Computed values

We ran r2SCAN with semicore states on an In atom (bonded to 5 O at 2.04 to 2.31 Å) in low-density amorphous structure of InGaZnO4 at 5.24 grams per cubic centimetre (sample 4, generated by quenching, no defect introduced) (remark: such values missed their lab check, which had only other elements; a learned potential made the glass) and found that its ¹¹⁵In NQCC (C_Q) is -405 MHz.